With r²SCAN+U, we obtain for Ag1 Fe1 O7 P2 (P2_1/c, #14) a bulk modulus of 93 GPa. With HSE, we obtain for Ag3Br3Cl2 (Cm) a theoretical energy gap of 0.17 eV. Calculations on Cs2AgCdF6 (I4/mmm) with r²SCAN yield an average volume per atom of 18.1 Å3/atom. With r²SCAN, we obtain for La2 Pd9 Y1 (P4/mmm, #123) an occupation n_5d per La atom of 2.2, an E_F-referenced center of mass of the occupied La 5d partial DOS of -2.96 eV, an occupation n_4f per La atom of 0.3, an E_F-referenced center of mass of the occupied La 4f partial DOS of -2.44 eV, an occupation n_4d per Y atom of 1.9 and an E_F-referenced center of mass of the occupied Y 4d partial DOS of -2.81 eV. With r²SCAN, we obtain for Fe4Ni3Si (Immm) an ω_p of 5.09 eV, an rms Fermi velocity ⟨v_F²⟩^(1/2) of 4.44 ×10⁵ m/s, a bulk resistivity × electron mean free path of 11.8 ×10⁻¹⁶ Ω m², a minimum unscreened plasma frequency of 4.52 eV, a highest plasma frequency ω_p in any direction of 5.70 eV and a ρ × λ (best axis) of 9.03 ×10⁻¹⁶ Ω m². Calculations on Ni1 Si2 Sr1 (R-3m, #166) with r²SCAN (remark: metallic, and in good metals electrons carry most of the heat) yield a κ_el at 300 K from the Wiedemann–Franz relation of 47 W/m·K, a bulk/shear modulus ratio of 1.67, a longitudinal elastic wave velocity (v_l) of 5.98 km/s, a S-wave velocity V_S of 3.45 km/s, an average speed of sound of 3.83 km/s, a Debye temperature θ_D of 428 K and a minimum phonon thermal conductivity of 1.0 W/m·K. Calculations on N1 Ti3 Zn2 (P4_132, #213) with r²SCAN yield a density of states at the Fermi level of 0.74 per eV per atom. With r²SCAN, we obtain for As2 C2 Hf1 Ta3 (P3m1, #156) a Fermi-level DOS including spin-orbit effects of 0.23 per eV per atom. Calculations on InHf5S8 (C2/m) with r²SCAN yield a density of states at the Fermi level of 0.51 per eV per atom. With r²SCAN+rVV10 shifted to the HSE06 gap, we obtain for C9H6N2O (P-1, #2) a threshold energy for direct absorption of 1 per micrometer of 4.36 eV, a theoretical excess of the optical onset over the energy gap of 0.10 eV, a threshold energy for direct absorption of 10 per micrometer of 4.40 eV, a direct optical absorption coefficient α at λ = 589 nm of 0.00 per μm and an ideal solar cell efficiency for a 0.5 μm thick absorber with direct absorption only of 0.0 %. Calculations on Ag3 Sn1 Sr2 Zn4 (P-4m2, #115) with r²SCAN yield a reflectivity at 450 nm of 64 %, a reflectivity at 550 nm of 73 %, a reflectivity at 633 nm of 69 % and a reflectivity at 650 nm of 68 %. Calculations on Mg5 Mo1 O30 Sr10 W4 (P-1, #2) with r²SCAN yield an average volume per atom of 12.3 Å3/atom.